DFT results

r2SCAN predicts that Fe3Pd5 intermetallic (Cmmm) has a magnetic moment per atom of 1.45 μB/atom.

r2SCAN predicts that LiMgF3 (lithium magnesium fluoride) (R3c) has an average volume per atom of 9.9 Å3/atom.